First-principles data

At the RPBE level, Si impurity at the Σ9 (221)[11̄0] symmetric tilt grain boundary in face-centered cubic Ir (one solute atom per 0.89 nm²) (remark: the same calculation in r2SCAN missed its lab check) shows a lowest segregation energy, referenced to a substitutional site in bulk Ir (negative values favour segregation) of -0.67 eV.